Calculated properties

1. Hf2CS MAX phase (P6_3/mmc), -1% biaxial strain in the (0001) plane: PET-OMAD-S (machine-learned potential) volume 14.3 Å^3/atom
2. rhombohedral Ga6 In1 Sb7 (R3m): r²SCAN volume 29.8 Å^3/atom
3. trigonal Nb1 S7 Te1 W3 (P3m1): SCAN+rVV10 volume 19.2 Å^3/atom
4. tetragonal Fe4 Ge2 Ir1 Ni1 (P-4m2): PBEsol volume 11.9 Å^3/atom